Calculated properties

formula & case & theory & remark & result \\
\hline
reaction Ru(chd)(CO)3* → Ru(cyclo[CH2CHCHCHCHCH])(CO)3* + H* on Ru(10-15) & chd: 1,3-cyclohexadiene & harmonic transition-state theory on RPBE//rev-vdW-DF2 & the barrier may be far too high, as the path may not begin at the reactant's lowest pose; it probably has a faster way to split & log10(k$_f$/s⁻¹) at 200 °C 3.2; log10(k$_f$/s⁻¹) at 300 °C 5.1; log10(k$_f$/s⁻¹) at 400 °C 6.4; log10 of the reverse reaction rate per site in s⁻¹ at unit coverages and 300 °C -4.8; base-10 logarithm of the reactive sticking coefficient at 300 °C -3.9 \\
bond scission of adsorbed CH$_2$CHCCH$_2$ that gives CH$_2$CHCCH* and H* on molybdenum (110) & - & harmonic transition-state theory on rev-vdW-DF2 & this method missed its lab check on barriers & log10(k$_f$/s⁻¹) at 200 °C 11.3; log10(k$_f$/s⁻¹) at 300 °C 11.6; log10(k$_f$/s⁻¹) at 400 °C 11.9; log10 of the reverse reaction rate per site in s⁻¹ at unit coverages and 300 °C 4.4 \\